{"compound": "w-AlN", "system": "As-for-Al substitution, charge 0, atom: Al with 5 N at 1.93 to 2.06 Å, 4.7 Å from the defect", "method": "r2SCAN ΔSCF", "remark": "such values missed their lab check, which had only other elements", "ΔEB(Al 2p) relative to the perfect crystal [eV]": -0.29, "initial-state component of the aluminum 2p XPS chemical shift, referenced to the defect-free host [eV]": -0.19, "final-state term of the Al 2p CLS (referenced to the defect-free bulk) [eV]": -0.10}
{"compound": "Al2O3 film on the In0.5Ga0.5As(110) substrate", "system": "Al atom (bonded to 4 O at 1.69 to 1.90 Å; 6.0 Å into the amorphous Al2O3 from the interface) in a stack", "method": "HSE06 ΔSCF", "remark": "atoms' shifts narrowly missed their lab check; one small model of the interface; the alloy is an ordered stand-in; the frozen core made Al's shifts 12% off in test molecules", "aluminum 2p binding energy minus its average over the interior of the amorphous Al2O3 layer [eV]": -0.41}